Crystal; Space group; System; Theory; Remark; Result
Ru interstitial in a-La2O3; -; q = +1, midgap Fermi level, mean over the most stable site in each supercell; r2SCAN+rVV10 on r2SCAN geometries; "not checked against measurements; a learned potential made the glass; the glass settled further in some cells"; "solution energy (against bulk Ru) 1.39 eV; solution energy (against a free Ru atom) -5.28 eV"
FSG (SiOF) with 7 at.% F (modeled as Si36F8O68); -; one H2O molecule, most stable site in a single supercell, center 2.54 Å from the nearest unperturbed host atom, shortest guest–host distance d(H–F) = 2.00 Å; PBE0-D3(BJ) on r2SCAN+rVV10 geometries; "not checked against measurements; the glass is a bond-switching model"; solution energy (from the free gas, negative if bound) -0.42 eV
amorphous SiOCN (hydrogen content 11 at.%, cell composition Si40O40N18C10H14); -; one NO molecule, most stable site in a single supercell, center 3.13 Å from the nearest unperturbed host atom, shortest guest–host distance d(N–H) = 2.80 Å; PBE0-D3(BJ) on r2SCAN+rVV10 geometries; "not checked against measurements; the glass is a bond-switching model; the search can miss sites where the gas takes an electron or reacts"; solution energy (from the free gas, negative if bound) -0.34 eV
borophosphosilicate glass with three B and two P to 14 Si (modelled as Si28B6P4O75); -; one Ar atom, at one cell's lowest site, centred 2.93 Å from the nearest atom of the undisturbed glass, closest contact Ar to O 3.09 Å; rev-vdW-DF2 on r2SCAN+rVV10 geometries; "not checked against measurements; the glass is a bond-switching model"; solution energy (from the free gas, negative if bound) -0.16 eV
tungsten carbide (WC); P-6m2; manganese interstitial defect (Mn(i)); PBEsol on r2SCAN geometries; not checked against measurements; solution energy (against bulk Mn) 6.51 eV
organosilicate glass (SiCOH) with 25% of its bridges as Si-CH2-Si (Si32C16O48H32 model); -; one Xe atom, most stable site in a single supercell, center 3.44 Å from the nearest unperturbed host atom, shortest guest–host distance d(Xe–H) = 3.46 Å; r2SCAN on r2SCAN+rVV10 geometries; "not checked against measurements; the glass is a bond-switching model"; solution energy (from the free gas, negative if bound) -0.10 eV
amorphous SiBCN with 8% H (modelled as Si28B24N54C8H10); -; one He atom, at one cell's lowest site, centred 2.6 Å from the nearest atom of the undisturbed glass, closest contact He to H 2.60 Å; r2SCAN on r2SCAN+rVV10 geometries; "not checked against measurements; the glass is a bond-switching model"; solution energy (from the free gas, negative if bound) 0.01 eV
SiO2 glass with six Si atoms per OH group (represented by Si36O75H6); -; one N2 molecule, most stable site in a single supercell, center 3.08 Å from the nearest unperturbed host atom, shortest guest–host distance d(N–H) = 2.91 Å; r2SCAN+rVV10; "not checked against measurements; the glass is a bond-switching model"; "solution energy (from the free gas, negative if bound) -0.27 eV; zero-point correction to the solution energy 0.03 eV"
La interstitial in a-Ta50Si20N30; -; initially placed in the largest voids and relaxed, averaged over sites; PBEsol on r2SCAN geometries; "not checked against measurements; a learned potential made the glass"; solution energy (against bulk La) 0.51 eV
titanium trialuminide (TiAl3); I4/mmm; hydrogen interstitial defect (H(i)), most stable position, H coordination: 1 Ti + 4 Al, H source: H2(g); r2SCAN meta-GGA; not checked against measurements; "solution energy (without zero-point energy) 0.14 eV; solution energy (with zero-point energy) 0.18 eV"
tungsten disilicide (WSi2); I4/mmm; magnesium atom occupying a tungsten lattice site (Mg(W)); optB86b-vdW on r2SCAN geometries; "not checked against measurements; may not be converged with the cell's size"; solution energy (against bulk Mg and bulk W) 2.76 eV
tantalum monocarbide (TaC); Fm-3m; molybdenum interstitial defect (Mo(i)); optB86b-vdW on r2SCAN geometries; not checked against measurements; solution energy (against bulk Mo) 10.63 eV
Ti2N; P42/mnm; Au on Ti's site; optB86b-vdW on r2SCAN geometries; not checked against measurements; solution energy (against bulk Au and bulk Ti) 3.93 eV
tantalum disilicide (TaSi2); P6_222; copper atom occupying a silicon lattice site (Cu(Si)), Δμi ≤ 0 and vacancy E_f ≥ 0 as the only bounds on the rich limits, no limits from other compounds; optB86b-vdW on r2SCAN geometries; not checked against measurements; "solution energy (Ta-rich, Cu from bulk Cu) 0.04 eV; solution energy (Si-rich, Cu from bulk Cu) 0.72 eV"
amorphous SiOₓ with x = 1.5 (modelled as Si44O66); -; one H2 molecule, at one cell's lowest site, centred 2.84 Å from the nearest atom of the undisturbed glass, closest contact H to O 2.54 Å; r2SCAN on r2SCAN+rVV10 geometries; "not checked against measurements; the glass is a bond-switching model"; solution energy (from the free gas, negative if bound) -0.05 eV
Zn interstitial in a-AlN; -; q = +2, midgap Fermi level, mean over the most stable site in each supercell; PBEsol on r2SCAN geometries; "not checked against measurements; a learned potential made the glass"; "solution energy (against bulk Zn) 1.23 eV; solution energy (against a free Zn atom) -0.35 eV"
MoSi2; I4/mmm; Li on Mo's site; RPBE on r2SCAN geometries; "not checked against measurements; may not be converged with the cell's size"; solution energy (against bulk Li and bulk Mo) 2.59 eV
amorphous SiO2 (densified); -; one Xe atom, most stable site in a single supercell, center 2.69 Å from the nearest unperturbed host atom, shortest guest–host distance d(Xe–O) = 3.01 Å; rev-vdW-DF2 on r2SCAN+rVV10 geometries; "not checked against measurements; the glass is a bond-switching model"; solution energy (from the free gas, negative if bound) 0.88 eV
V; Im-3m; O trapped at a vacancy, O next to 5 V, including the vacancy's formation, O taken from O2 gas; PBEsol on rescaled r2SCAN geometries; "not checked against measurements; run without spin, though r2SCAN would give the crystal moments"; "solution energy (without zero-point energy) -2.47 eV; solution energy (with zero-point energy from r2SCAN) -2.43 eV"
vanadium mononitride (VN); P-6m2; cobalt atom occupying a nitrogen lattice site (Co(N)), Δμi ≤ 0 and vacancy E_f ≥ 0 as the only bounds on the rich limits, no limits from other compounds; r2SCAN meta-GGA; not checked against measurements; "solution energy (V-rich, Co from bulk Co) 5.14 eV; solution energy (N-rich, Co from bulk Co) 7.85 eV"
an extra Ru atom in amorphous Ga2O3; -; charge +2, Fermi level at mid-gap, mean over cells' lowest sites; r2SCAN meta-GGA; "not checked against measurements; a learned potential made the glass; charge or spin leaves the guest in some cells; an electronic state is unsure"; "solution energy (against bulk Ru) 0.71 eV; solution energy (against a free Ru atom) -5.56 eV"
trinickel silicide (Ni3Si); Pm-3m; bound O–vacancy pair, with the vacancy on the Si site,, O coordinated by 4 Ni, vacancy formation energy included, O referenced to O2 gas and removed Si to elemental Si; r2SCAN+rVV10 on rescaled r2SCAN geometries; not checked against measurements; "solution energy (without zero-point energy) 3.31 eV; solution energy (with zero-point energy from r2SCAN) 3.32 eV"
amorphous SiCN:H with a hydrogen content of 39 at.% (simulation cell Si36N22C28H54); -; one Cl2 molecule, most stable site in a single supercell, center 1.72 Å from the nearest unperturbed host atom, shortest guest–host distance d(Cl–N) = 2.32 Å; r2SCAN+rVV10; "not checked against measurements; the glass is a bond-switching model; for the intact gas, which may also react with the glass"; "solution energy (from the free gas, negative if bound) -0.47 eV; zero-point correction to the solution energy 0.03 eV"
RuTi; Pm-3m; Mo on Ti's site; RPBE on r2SCAN geometries; not checked against measurements; solution energy (against bulk Mo and bulk Ti) 1.91 eV